oxygen interstitial at the Σ5 (310)[001] symmetric tilt GB in IrAl (CsCl structure type), 0.85 nm² per solute atom | DFT (PBEsol) (remark: not checked against measurements) | Rice-Wang ΔW_sep per solute, no solute migration to a better surface site after cleavage (< 0 embrittling) -0.19 eV
interfacial Zn in the Ru(0001)/N-TiN(111) coincidence interface (N-terminated TiN), 1 solute per 1.01 nm², 16:13 surface unit cell match, twist angle 13.9°, TiN strain 0.3% and 0.3% | DFT (r2SCAN) (remark: this method missed its lab check; an idealized interface, with no sites tried inside the TiN) | Rice-Wang ΔW_sep per solute, solute retained on the cleaved Ru surface (< 0 embrittling) -0.35 eV | work of separation with solute minus that without, per area (solute on the Ru side of the fracture) -0.06 J/m^2
germanium at the coincidence-lattice interface of copper (111) with the nitrogen-terminated (111) face of TiN, 1 solute per 0.66 nm², 4:3 surface unit cell match, twist angle 30°, TiN strain -2.4% and -2.4% | DFT (r2SCAN) (remark: this method missed its lab check; an idealized interface, with no sites tried inside the TiN) | ΔW_sep per solute atom (Rice-Wang), solute on the TiN fracture surface, negative for embrittlement -1.77 eV | ΔW_sep (solute on the TiN fracture surface) -0.43 J/m^2
Ru solute at the Σ19 (116)/[1-10] symmetrical tilt grain boundary of bcc Mo, 0.61 nm² per solute atom | RPBE (remark: only its sign in r2SCAN was checked against measurements) | change in ideal work of separation per segregant atom, Rice-Wang thermodynamic model, segregant at its most favourable site on either fracture surface (negative if embrittling) -0.04 eV